Compound, Space group, Functional, net spin moment [μB per atom]
Cu3PO4 (cuprous phosphate), "Pmn2_1, #31", r2SCAN+U+rVV10, 0.00